With r2SCAN molecular dynamics, we obtain for the recoil ejection of H from the surface of initially bare Cu(111), then modified (added H: 13.7 per nm²) (kick along the outward normal to the H atom, which has 3 H-Cu bonds to the surface and is outermost, 0.66 nm² cell at 0 K, one trajectory after a recoil of 2.76 eV) a normal component of the H kinetic energy after 2.42 fs of 2.20 eV, a normal component of the H kinetic energy after 5.38 fs of 1.16 eV, a normal component of the H kinetic energy after 9.9 fs of 0.43 eV and a normal component of the H kinetic energy after 15.62 fs of 0.22 eV. Calculations on the recoil ejection of H from the surface of initially clean Si(100)-p(2×2) (asymmetric dimers) with 5.1 HCl/nm² added (1.18 nm² slab at 0 K, H launched at 3.906 eV along the outward normal from 0.81 Å below the top atom, 1 bond to substrate Si, single run) with r2SCAN molecular dynamics yield a normal component of the H kinetic energy after 83.64 fs of 0.12 eV.